{"formula": "AlO3Sc(11-20) surface", "sg": "R-3", "case": "film thickness 10.0 Å", "xc": "DFT-LDA", "ionization energy [eV]": 6.66}
{"formula": "SeTe2Zn3", "sg": "Cm", "xc": "GGA-PBEsol", "heat of formation [eV atom⁻¹]": -0.46}
{"formula": "3R-S2W", "sg": "R3m", "case": "nanosheet, 1 layer thick", "xc": "optB88-vdW", "remark": "doubtful", "directionally averaged hole effective mass (harmonic mean) [m_e]": 0.443}
{"formula": "MnP-type IrSi", "sg": "Pnma", "case": "(001) surface, 12.5 Å film", "xc": "r²SCAN", "remark": "doubtful: it includes the strain energy of another functional's geometry", "surface energy γ [J/m²]": 2.41}
{"formula": "KTaO3", "sg": "Pm-3m", "case": "neutral Ta vacancy, 35-atom cell, from the pure elements", "xc": "SevenNet-0+D3(BJ) (machine-learned potential)", "formation energy E_f [eV]": 17.31}
{"formula": "S4SnZr", "sg": "P2/m", "case": "nanosheet, 1 layer thick", "xc": "GGA-PBE", "ionization energy [eV]": 6.53}
{"formula": "Ir2Pd", "sg": "I4/mmm", "xc": "GGA-PBE", "cell length a [Å]": 2.755, "c-axis length [Å]": 11.69}
{"formula": "ReS4W", "sg": "C2/m", "case": "nanosheet, 1 layer thick", "xc": "rev-vdW-DF2", "heat of formation [eV atom⁻¹]": -0.62}
{"formula": "Au(001) surface", "sg": "Im-3m", "case": "film thickness 5.0 Å", "xc": "GGA-PBE", "N(E) within ~0.2 eV of EF [states/eV per atom]": 0.275}
{"formula": "BiPdSb", "sg": "P-1", "xc": "WC", "N(E) within ~0.2 eV of EF [states/eV per atom]": 0.414}
{"formula": "As4In5N(11-20) surface", "sg": "R3m", "case": "film thickness 4.2 Å", "xc": "DFT-LDA", "remark": "doubtful: it includes the strain energy of another functional's geometry", "surface energy γ [J/m²]": 0.43}
{"formula": "Ge2ZrTiO8", "sg": "C222", "case": "neutral O vacancy (next to 2 Ge, 2 O and 1 Ti), 36-atom cell", "xc": "GGA-PBE", "computed maximum bandgap in the neighbourhood of the Fermi energy [eV]": 1.519, "computed highest occupied to lowest unoccupied eigenvalue gap [eV]": 1.519}